Simulation summary

- CaNb2Ir2 (I4/mmm), Ta substituting for Nb, 1 in 10: vdW-DF2 mean density of states in a window of roughly ±0.4 eV centred on EF 0.602 states/eV per atom
- (100) CdHg4S2Se3 surface (Imm2, No. 44), 6.4 Å film: HISS theoretical lowest direct band-gap energy E_dir 1.890 eV
- (010) Pd2NiTe4 surface (C2/m, No. 12), 10.2 Å film: PBEsol surface energy 0.64 J/m2
- (100) Au4GaSnSb2 surface (I4/mmm, No. 139), 14.0 Å film: r²SCAN work function 4.55 eV
- VW5Mo6 (Immm), (001) surface, 13.3 Å film: PBEsol surface energy 3.31 J/m2
- Y2CuSe (P21/m, No. 11), neutral Y_i, 32-atom cell, from the pure elements: MS1 (remark: doubtful: it includes the strain energy of another functional's geometry) energy of formation 3.96 eV
- Y2NiF8 (C2/m, No. 12): PBEsol+DMFT theoretical Eg 7.55 eV
- SrNi2F6 (P-31m, No. 162): PBEsol net spin moment 0.44 μB per atom
- NiC2N2Se2 (C2/m, No. 12): r²SCAN+rVV10 net spin moment 0.29 μB per atom
- Ca2LaAl9 (C2/m), neutral La interstitial, 36-atom cell, from the pure elements: r²SCAN energy of formation 2.58 eV
- BaSrZnP2 (Cmc21, No. 36): PBEsol transverse sound velocity vt of the polycrystalline aggregate 2.538 km/s, θD from elastic constants 283.1 K
- La2Rh4CuSn3 (P-4m2, No. 115), neutral Sn_Rh (site 3 of 3), 30-atom cell: r²SCAN+SOC mean density of states in a window of roughly ±0.4 eV centred on EF 0.520 states/eV per atom
- (010) IrSn4 surface (Ccce, No. 68), 5.7 Å film: r²SCAN+SOC (remark: doubtful) mean density of states in a window of roughly ±0.2 eV centred on EF 0.573 states/eV per atom
- La4Pd2Sn5 (C2/m, No. 12): PBEsol (remark: without LO-TO splitting) highest optical phonon frequency at Γ 188 cm⁻¹
- Sr2SbSnP (P21/m, No. 11): OFR2 (remark: doubtful: it includes the strain energy of another functional's geometry) enthalpy of formation -0.86 eV/atom
- (001) Ag2Cu3Al surface (P2/m, No. 10), 13.1 Å film: r²SCAN+SOC mean density of states in a window of roughly ±0.2 eV centred on EF 0.276 states/eV per atom
- Ba2WO5 (Pnma), Mg substituting for W, 1 in 4: r²SCAN+rVV10 net spin magnetic moment per cell 4 Bohr magnetons, largest local spin magnetic moment μ_spin 0.882 Bohr magnetons
- SnMoO4 (I41md, No. 109), W_Mo, 1 in 4: PBEsol (remark: not the ground state) substitution energy E_sub -0.08 eV
- corundum V2O3 (R-3c), Ti substituting for V, 1 in 16: PBEsol a 4.793 Å, unit-cell parameter c 14.22 Å, avg. dopant–NN distance (6 neighbors) 1.995 Å, per-atom volume change ΔV/V0 0.676 %
- (010) Hf3Rh2PdGaAl2 surface (Amm2, No. 38), 12.4 Å film: HSE06 work function 4.19 eV
- Ga2AlP3 (Cc), (010) surface, 17.3 Å film: HSEsol E_vac − E_CBM 4.16 eV
- Zr4NbZn5 (P4/mmm, No. 123): PBEsol mean density of states in a window of roughly ±0.2 eV centred on EF 0.558 states/eV per atom
- (11-20) Ti2RhC surface (R-3m, No. 166), 7.4 Å film: AM05 (remark: doubtful: it includes the strain energy of another functional's geometry) surface energy 2.67 J/m2
- Hf3Zr3C4N2 (P-3m1, No. 164), neutral Vac_Zr (next to 3 C and 3 N), 36-atom cell: r²SCAN+D3(BJ)-ATM mean density of states in a window of roughly ±0.4 eV centred on EF 0.138 states/eV per atom